Calculated properties

Calculations on a sheet of Ga2TeSe with rev-vdW-DF2 (remark: doubtful) yield a VBM depth below vacuum of 5.6 eV.
Calculations on a 2D slab of BiSbSeTe2 (180°-twisted bilayer, Te-on-Se stacking) with PBE+D3(BJ) (remark: doubtful) yield a VBM depth below vacuum of 4.8 eV.
With DFT (LDA), we obtain for a 2D slab of HfSe2 a VBM depth below vacuum of 5.7 eV.
Calculations on a 2D slab of SnS2 (parallel bilayer, S-on-S stacking) with DFT (LDA) yield a VBM depth below vacuum of 6.9 eV.
Calculations on a 2D slab of BiSbTe3 with PBE+D3(BJ) yield a VBM depth below vacuum of 5.0 eV.
With DFT (LDA), we obtain for a 2D slab of MoSe2 (bilayer, 0° twist, Se atop Mo) (remark: doubtful) a VBM depth below vacuum of 5.3 eV.
Calculations on a 2D slab of ScGe2SbS5 with rVV10 (remark: doubtful) yield a VBM depth below vacuum of 6.7 eV.
With r2SCAN+D3(BJ), we obtain for a 2D slab of BiSbSe2Te a VBM depth below vacuum of 5.8 eV.
Calculations on a 2D slab of CoCl2 (two stacked monolayers, same orientation, chlorine above deeper-lying chlorine) with rev-vdW-DF2 yield a VBM depth below vacuum of 6.4 eV.
Calculations on a 2D slab of PtSSe (bilayer, 0° twist, S atop Pt) with DFT (r2SCAN) (remark: doubtful) yield a VBM depth below vacuum of 5.2 eV.
With DFT (r2SCAN), we obtain for a 2D slab of In2TeSe (remark: doubtful) a VBM depth below vacuum of 5.6 eV.
With DFT (r2SCAN), we obtain for a 2D slab of InTe (bilayer, 180° twist, Te above a hollow site) a VBM depth below vacuum of 5.2 eV.
With rSCAN, we obtain for a 2D slab of NiBr2 a VBM depth below vacuum of 6.6 eV.
With PBE+D3(BJ), we obtain for a 2D slab of BiAsSe2Te (bilayer, 0° twist, Te atop Se) (remark: doubtful) a VBM depth below vacuum of 5.6 eV.
With PBE+D3(BJ), we obtain for a 2D slab of GaInS2 (180°-twisted bilayer, S-on-In stacking) (remark: doubtful) a VBM depth below vacuum of 6.4 eV.
Calculations on a 2D slab of ZnSnTe2 with HSEsol (remark: doubtful) yield a VBM depth below vacuum of 6.2 eV.